DFT results

## Pca2_1 HfO2 (101) slab in vacuum (8 cation layers), polar axis c, 1×2 cell, with 3 × (OH⁻ added on the positive face and H⁺ added on the negative face) per 73 Å² cell
r2SCAN+rVV10 results
remark: not checked against measurements
out-of-plane distance between metal-ion layers 7 and 8, numbered from the positively poled face: 1.706 Å

## clean Rh(111) surface, surface Rh atom (bonded to 9 Rh, and to F of the adsorbate; level with the adsorbate-free surface's top heavy atom; one of 2 alike) beside intact adsorbed TaF5, coverage 1.01 per nm²
RPBE ΔSCF on r2SCAN+rVV10 geometries results
remark: its lab check passed, but had no case like this
BE(Rh 3d5/2) relative to the Fermi edge with single-line experimental calibration: 306.95 eV
XPS chemical shift of Rh 3d5/2 from the substrate component: -0.27 eV

## amorphous In-Ga oxide (In:Ga = 2:1), O atom (bonded to 2 In and 2 Ga; 3.48 Å from the defect) at interstitial H (charge +1; as a hydroxyl; nearest metals Ga at 2.4 Å, In at 2.4 Å, Ga at 2.6 Å, Ga at 2.6 Å and In at 2.8 Å)
r²SCAN results
remark: not checked against measurements; a learned potential made the glass; includes a lasting rearrangement of the glass; without the cell's charged background, about 0.2 eV higher per unit of positive charge; with the core hole its sign may differ
initial-state O 1s core-level binding energy shift relative to the O average in the defect-free film: 0.60 eV
initial-state O 1s core-level binding energy shift relative to the same atom in the defect-free structure: -0.29 eV

## gas-phase reaction PtCl4 → PtCl3 + Cl
ωB97M(2)//PBE0-D3(BJ) results
remark: not checked against measurements; the functionals disagree widely
bond dissociation energy at 298 K (as an enthalpy): 176.7 kJ mol⁻¹